First-principles data

Cu2Sn [P4/nmm], In substituting for Sn, 1 in 8
functional: WC
average DOS within approximately ±0.4 eV of the Fermi level: 0.322 states/eV per atom

orthorhombic Ag2CaGa [Pnma]
functional: DFT-LDA
average DOS within approximately ±0.4 eV of the Fermi level: 0.370 states/eV per atom